Q: What does r²SCAN give for Ti6Ge3As2 (Ibam)?
A: The ρ(300 K) for 8 nm × 8 nm wire (r2SCAN, SOC-corrected where applicable) is 118.8 μΩ-cm, the electron transport relaxation time τtr at 300 K (Drude model, r2SCAN, incl. any SOC correction) is 8.3 fs, the electrical resistivity due to phonon scattering at 77 K in the Ziman approximation, using r2SCAN with any correction for spin-orbit interaction is 23.67 μΩ-cm, the plasma frequency (r2SCAN, with any SOC correction) is 1.93 eV, the phonon-limited TCR at 300 K (r2SCAN, including any SOC correction) is 0.368 % per K and the r2SCAN electrical resistivity anisotropy ratio (max/min, including any SOC correction) is 3.04.

Q: What does r²SCAN give for Dy3CS2 (C2/m)?
A: The atomic volume is 19.6 Å3/atom.

Q: What does AMSET without the carriers' screening of phonons (r2SCAN's bands fitted to HSE06's, with spin-orbit coupling) give for Li2GeS3 (Cmc21)?
A: The AMSET-calculated electron mobility μe at 600 K is 7 cm2/V·s, the peak n-type thermoelectric power factor S²σ at 600 K from AMSET is 5.0 μW/(cm K²), the AMSET-predicted Seebeck coefficient α at 600 K for 10¹⁹ cm⁻³ electron doping is -432 μV K⁻¹, the peak n-type ZT at 600 K with an assumed lattice thermal conductivity is 0.27, the AMSET-calculated n-type mobility at 600 K along the axis with the second-highest mobility is 7 cm2/V·s and the intrinsic electron–polar-phonon scattering rate at 600 K is 237.8 per ps.

Q: What does r²SCAN give for ZnAlAsS (R3m)?
A: The lattice contribution to the thermal conductivity along a at 300 K (Boltzmann transport, r2SCAN functional) is 17.56 W/(m K), the lattice thermal cond. κ_latt ∥ b (T = 300 K, r2SCAN, Boltzmann eq.) is 17.56 W/(m K), the r2SCAN BTE lattice thermal conductivity along c at 300 K is 17.53 W/(m K), the cutoff MFP giving half of the total lattice thermal conductivity at 300 K by the BTE with the r2SCAN meta-GGA is 181.3 nm, the isotopically pure average lattice thermal conductivity at 300 K (r2SCAN, BTE) is 18.10 W/(m K) and the four-phonon contribution to the total scattering rate of heat-carrying phonons at 300 K (BTE, r2SCAN) is 11.5 %.

Task: estimate the r²SCAN result for Lu2MnCo2 (Immm).
Answer: magnetic moment 0.00 μB per atom

Q: What does r2SCAN+rVV10 give for Ag2HgSnTe3S (Cm)?
A: The bulk modulus B is 40 GPa.

Task: estimate the HSE result for Y4TeS5 (C2/m).
Answer: calculated electronic band gap 1.11 eV

Task: estimate the an independent-particle absorption spectrum (r2SCAN+rVV10, shifted to HSE06's gap) result for stannite CuZn2InS4 (I-42m).
Answer: calculated absorption onset relative to the band gap 0.04 eV, refractive-index anisotropy at 589 nm 0.118 and index of refraction n for 589 nm light 2.73

Q: What does r2SCAN+rVV10 give for the (100) surface of Al2TeSe4 (I4/m)?
A: The surface energy is 0.35 J m-2.

Task: estimate the r²SCAN result for CaPdIn (Pnma).
Answer: electron-phonon resistivity at 300 K 18.5 μΩ-cm

Task: estimate the r²SCAN result for Cu2MgGeSeS3 (Cm).
Answer: bulk modulus B 73 GPa

Task: estimate the the Bethe-Salpeter equation (on r2SCAN's bands, from G0W0's gap) result for corundum-type Mg4Ta2O9.
Answer: calculated energy of the lowest optically active exciton (with Eg from G0W0) 5.86 eV